Simulation summary

Crystal & Case & Method & Remark & Result \\
\hline
I-substituted ZnTe (F-43m, 1.56% I occupancy on the Te site, 2.8×10²⁰ cm⁻³) & regular array of uncharged dopant atoms, r2SCAN+rVV10-optimized cell of the undoped host, spin-orbit effects omitted & LAK on r2SCAN geometries & not checked against measurements; the sampled k-points may miss some valleys & E$_F$ − E$_C$ (undoped host with the same number of electrons in jellium) 0.395 eV \\
anatase TiO2 (I41/amd) with F on 0.781% of the O sites (4.6×10²⁰ cm⁻³) & periodic array of neutral dopants, at the undoped r2SCAN lattice, no spin-orbit coupling & r2SCAN meta-GGA & not checked against measurements & Fermi energy measured from the bottom of the conduction band for rigid filling of the undoped host bands with as many electrons 0.213 eV; g(E$_F$) of the undoped host in the rigid-band model at equal electron concentration 3.6e+21 per eV per cm³ \\
cubic ZnS (F-43m) doped with Cl on 3.12% of the S sites (8.0×10²⁰ cm⁻³) & neutral dopants on a regular lattice, r2SCAN cell of the dopant-free crystal, SOC off & r2SCAN meta-GGA & not checked against measurements & Fermi energy measured from the bottom of the conduction band for rigid filling of the undoped host bands with as many electrons 1.010 eV; g(E$_F$) of the undoped host in the rigid-band model at equal electron concentration 2.2e+21 per eV per cm³ \\
Zn$_2$SnO$_4$ (P$_{4122}$) with substitutional Zr_Zn on 3.12% of Zn sites, 7.7×10²⁰ /cm³ & periodic neutral impurity centers of point group 2, first coordination shell of 6 O, pristine r2SCAN lattice vectors, non-SOC calculation & r2SCAN meta-GGA & not checked against measurements; another form is close in energy, and other methods may prefer it & E$_F$ − E$_C$ (undoped host with the same number of electrons in jellium) 1.388 eV \\
Ge-substituted BAs (F-43m, 1.56% Ge occupancy on the B site, 5.7×10²⁰ cm⁻³) & neutral dopants on a regular lattice, r2SCAN cell of the dopant-free crystal, SOC off & r2SCAN meta-GGA & not checked against measurements & Fermi energy measured from the bottom of the conduction band for rigid filling of the undoped host bands with as many electrons 0.199 eV; g(E$_F$) of the undoped host in the rigid-band model at equal electron concentration 4.6e+21 per eV per cm³ \\
crystalline Si$_3$Ge (P-4m2) with 1.9×10²⁰ cm⁻³ of Te impurities at 0.521% Si-site occupancy & ordered alloy, periodic neutral dopants, site beside 2 Si and 2 Ge, undoped r2SCAN lattice, site symmetry mm2, no SOC & r2SCAN meta-GGA & not checked against measurements; another form is close in energy, and other methods may prefer it & Fermi energy measured from the bottom of the conduction band for rigid filling of the undoped host bands with as many electrons 0.299 eV; g(E$_F$) of the undoped host in the rigid-band model at equal electron concentration 3.1e+21 per eV per cm³ \\
Zn$_2$SnO$_4$ (P$_{4122}$) with substitutional Ti_Zn on 3.12% of Zn sites, 7.7×10²⁰ /cm³ & neutral impurity under periodic boundary conditions, site surrounded by 6 O, cell held at the undoped r2SCAN lattice, without spin-orbit coupling & LAK on r2SCAN geometries & not checked against measurements & Fermi energy measured from the bottom of the conduction band for rigid filling of the undoped host bands with as many electrons 0.945 eV; g(E$_F$) of the undoped host in the rigid-band model at equal electron concentration 1.5e+21 per eV per cm³ \\
F_O-doped α-Ga$_2$O$_3$ (R-3c) at 4.17% O-site occupancy (2.6×10^21 cm^-3) & neutral dopants on a regular lattice, r2SCAN cell of the dopant-free crystal, SOC off & HSE06 on r2SCAN geometries & not checked against measurements & E$_F$ − E$_C$ (undoped host with the same number of electrons in jellium) 1.926 eV \\
R3m InGaZnO$_4$ with Si substituted for 4% of the Ga atoms (4.9×10²⁰ cm⁻³) & crystal with separate Ga and Zn layers, neutral dopants in a periodic supercell, undoped r2SCAN lattice parameters, without SOC & r2SCAN meta-GGA & not checked against measurements & E$_F$ − E$_C$ (undoped host with the same number of electrons in jellium) 0.789 eV \\
Ta-substituted InGaZnO$_4$ (R3m, 11.1% of the Zn sublattice, 1.4×10²¹ cm⁻³) & ordered uncharged dopants of point symmetry m, crystal with separate gallium and zinc layers, r2SCAN-optimized lattice of the undoped material, spin-orbit effects ignored & r2SCAN meta-GGA & not checked against measurements; another form is close in energy, and other methods may prefer it & E$_F$ − E$_{CBM}$ 1.828 eV \\
InN (space group P63mc) with 2.78% O occupancy of the N sites (8.9×10²⁰ O atoms per cm³) & neutral dopants on a regular lattice, r2SCAN cell of the dopant-free crystal, SOC off & HSE06 on r2SCAN geometries & not checked against measurements & E$_F$ − E$_C$ (undoped host with the same number of electrons in jellium) 1.596 eV \\
GaN (P63mc) with Hf on 6.25% of the Ga sites (2.7×10²¹ cm⁻³) & periodic array of neutral dopants, at the undoped r2SCAN lattice, no spin-orbit coupling & HSE06 on r2SCAN geometries & not checked against measurements & Fermi energy measured from the bottom of the conduction band for rigid filling of the undoped host bands with as many electrons 1.897 eV; g(E$_F$) of the undoped host in the rigid-band model at equal electron concentration 3.6e+21 per eV per cm³ \\
In2O3 (Ia-3) with Zr on 1.56% of the In sites (4.8×10²⁰ cm⁻³) & periodic array of neutral dopants, site beside 6 O, at the undoped r2SCAN lattice, site symmetry 2, no spin-orbit coupling & TASK on r2SCAN geometries & not checked against measurements; another form is close in energy, and other methods may prefer it & E$_F$ − E$_C$ (undoped host with the same number of electrons in jellium) 0.761 eV \\
Zn2SnO4 (P4122) with Ti on 12.5% of the Zn sites (3.1×10²¹ cm⁻³) & periodic array of neutral dopants, site beside 6 O, at the undoped r2SCAN lattice, no spin-orbit coupling & HSE06 on r2SCAN geometries & not checked against measurements & E$_F$ − E$_C$ (undoped host with the same number of electrons in jellium) 2.056 eV \\
wurtzite CdSe (P63mc) with an Cl-for-Se substitution level of 2.78%, 4.9×10²⁰ per cm³ & regular array of uncharged dopant atoms, r2SCAN+rVV10-optimized cell of the undoped host, spin-orbit effects omitted & TASK on r2SCAN geometries & not checked against measurements & E$_F$ − E$_{CBM}$ 0.935 eV \\
Te-substituted BP (F-43m, P-site dopant fraction 3.12%, dopant concentration 1.3×10²¹ cm⁻³) & neutral dopants on a regular lattice, r2SCAN cell of the dopant-free crystal, SOC off & TASK on r2SCAN geometries & not checked against measurements & E$_F$ − E$_{CBM}$ 0.316 eV \\
hydrogen-doped GeO$_2$ in the rutile (P42/mnm) structure (H on 1.04% of O sites, 7.5×10²⁰ H atoms per cm³) & neutral dopants on a regular lattice, r2SCAN cell of the dopant-free crystal, SOC off & TASK on r2SCAN geometries & not checked against measurements & E$_F$ − E$_C$ (undoped host with the same number of electrons in jellium) 0.836 eV \\
InN (space group P63mc) with 2.78% S occupancy of the N sites (8.9×10²⁰ S atoms per cm³) & neutral dopants on a regular lattice, r2SCAN cell of the dopant-free crystal, SOC off & TASK on r2SCAN geometries & not checked against measurements & Fermi energy measured from the bottom of the conduction band for rigid filling of the undoped host bands with as many electrons 1.530 eV; g(E$_F$) of the undoped host in the rigid-band model at equal electron concentration 1.5e+21 per eV per cm³ \\
crystalline Si$_3$Ge (P-4m2) with 1.9×10²⁰ cm⁻³ of Sb impurities at 1.56% Ge-site occupancy & neutral dopants arranged periodically in an ordered alloy, fixed undoped r2SCAN cell, without spin-orbit interaction & r2SCAN meta-GGA & not checked against measurements & Fermi energy measured from the bottom of the conduction band for rigid filling of the undoped host bands with as many electrons 0.226 eV; g(E$_F$) of the undoped host in the rigid-band model at equal electron concentration 2.1e+21 per eV per cm³ \\
CdTe (F-43m) with Br on 3.12% of the Te sites (4.5×10²⁰ cm⁻³) & periodic array of neutral dopants, at the undoped r2SCAN+rVV10 lattice, no spin-orbit coupling & HSE06 on r2SCAN geometries & not checked against measurements; the Fermi level is uncertain; the sampled k-points may miss some valleys & E$_F$ − E$_{CBM}$ 1.013 eV \\
R3m InGaZnO$_4$ with Ge substituted for 4% of the Zn atoms (4.9×10²⁰ cm⁻³) & crystal with separate Ga and Zn layers, neutral dopants in a periodic supercell, undoped r2SCAN lattice parameters, without SOC & r2SCAN meta-GGA & not checked against measurements & Fermi energy measured from the bottom of the conduction band for rigid filling of the undoped host bands with as many electrons 1.135 eV; g(E$_F$) of the undoped host in the rigid-band model at equal electron concentration 1.7e+21 per eV per cm³ \\
α-Ga2O3 (R-3c) with Cl on 2.08% of the O sites (1.3×10²¹ cm⁻³) & periodic array of neutral dopants, at the undoped r2SCAN lattice, no spin-orbit coupling & HSE06 on r2SCAN geometries & not checked against measurements & E$_F$ − E$_{CBM}$ 1.323 eV \\
Cl-substituted CdTe (F-43m, 6.25% Cl occupancy on the Te site, 9.0×10²⁰ cm⁻³) & regular array of uncharged dopant atoms, r2SCAN+rVV10-optimized cell of the undoped host, spin-orbit effects omitted & TASK on r2SCAN geometries & not checked against measurements; the Fermi level is uncertain; the sampled k-points may miss some valleys & E$_F$ − E$_{CBM}$ 1.010 eV \\
tungsten-doped anatase TiO$_2$ (I41/amd), 3.12% Ti-site substitution, 9.1×10²⁰ cm⁻³ & neutral dopants on a regular lattice, r2SCAN cell of the dopant-free crystal, SOC off & LAK on r2SCAN geometries & not checked against measurements & Fermi energy measured from the bottom of the conduction band for rigid filling of the undoped host bands with as many electrons 0.437 eV; g(E$_F$) of the undoped host in the rigid-band model at equal electron concentration 8.8e+21 per eV per cm³ \\